LAK on r²SCAN geometries gives a Zn atom (bonded to 4 O; 3.40 Å from the defect) at interstitial H (charge +1; as a hydroxyl; nearest metals Zn at 2.3 Å, Ga at 2.5 Å, Ga at 2.6 Å, Zn at 2.7 Å and Ga at 3.1 Å) in a-InGaZnO (In:Ga:Zn = 1:3:6) (remark: such values missed their lab check; a learned potential made the glass) a ⁶⁷Zn NMR quadrupolar coupling parameter C_Q of 19.2 MHz. HSE06 on r²SCAN geometries gives a Zn atom (bonded to 4 O; 2.98 Å from the defect) at interstitial H (charge -1; as a hydroxyl; nearest metals Zn at 2.4 Å, Zn at 2.5 Å, Ga at 2.6 Å, Zn at 2.7 Å and Ga at 2.9 Å) in amorphous Ga-Zn-O with Ga:Zn = 1:1 (remark: such values missed their lab check; a learned potential made the glass; metals trap two of the electrons) a ⁶⁷Zn NMR quadrupolar coupling parameter C_Q of 29.4 MHz. LAK on r²SCAN geometries predicts that a Zn atom (neighbours O at 1.90, 1.96 and 2.05 Å; H at 1.68 Å; nearest metal Zn at 2.79 Å; 1.68 Å from the defect) at an O vacancy holding two H (charge +2; as one H on metal and a hydroxyl; the missing O was bonded to 4 Zn; nearest metals Zn at 1.8 Å, Zn at 1.9 Å, Zn at 2.1 Å, Zn at 2.4 Å and Zn at 3.4 Å) in amorphous Ga-Zn oxide (Ga:Zn = 1:2) (remark: such values missed their lab check; a learned potential made the glass; the sign means little, as η is near 1) has a ⁶⁷Zn NMR quadrupolar coupling parameter C_Q of -16.9 MHz and a quadrupole asymmetry parameter η of 0.99. r²SCAN with semicore states predicts that a Zn atom (bonded to 4 O at 1.95 to 2.01 Å) in amorphous In-Zn-O with In:Zn = 1:5 (pristine, quenched model 4) (remark: such values missed their lab check; a learned potential made the glass) has a ⁶⁷Zn NMR quadrupolar coupling parameter C_Q of 15.7 MHz.